Calculated properties

pristine copper (111) substrate, surface Cu atom (bonded to 9 Cu, and to I of the adsorbate; 0.1 Å above the adsorbate-free surface's top heavy atom) beside intact adsorbed HI, coverage 1.14 per nm² by r²SCAN ΔSCF on r²SCAN+rVV10 geometries (remark: its lab check passed, but had no case like this; at best metastable, as a reacted form is lower) -> Cu 2p3/2 core-level binding energy relative to EF (calibrated against one experimental peak) 932.74 eV, ΔBE(Cu 2p3/2) vs. the substrate peak -0.06 eV, ΔBE_initial(Cu 2p3/2) vs. substrate peak -0.12 eV, final-state component of the Cu 2p3/2 CLS (referenced to the substrate line) 0.06 eV